{"compound": "Pm-3m MgAu(110) on I-4 InPS4(100)", "method": "r²SCAN+rVV10", "shortest film–substrate distance [Å]": 2.39, "interface dipole potential step ΔV [eV]": -1.49}
{"compound": "hexagonal Ru (0001)/trigonal CaZn2P2 (0001) junction", "method": "r²SCAN+rVV10", "shortest film–substrate distance [Å]": 2.46, "interface dipole potential step ΔV [eV]": 1.35}